Computed values

At the r2SCAN+rVV10 level, a polar Pca2_1 ZrO<sub>2</sub>(001) slab between the (110) faces of two molybdenum electrodes shorted together (10 cation planes, electrodes of bcc Mo strained to the film lattice, abrupt interfaces and one polar domain, P referenced to centrosymmetric cubic fluorite, plane numbering from the interface P points away from) (remark: not checked against measurements) shows an out-of-plane polar cation-anion offset in cation plane 2 of 0.27 Å, an out-of-plane polar cation-anion offset in cation plane 3 of 0.28 Å, an out-of-plane polar cation-anion offset in cation plane 4 of 0.29 Å, an out-of-plane polar cation-anion offset in cation plane 5 of 0.29 Å, an out-of-plane polar cation-anion offset in cation plane 6 of 0.29 Å and an out-of-plane polar cation-anion offset in cation plane 7 of 0.29 Å.